1. NbNiCuAl (F4̄3m): HSE12 calculated energy gap 0.00 eV
2. Pd₃NiSe₈ (C2/m), freestanding sheet, thickness 1 layer: DFT-r2SCAN electron affinity χ 4.93 eV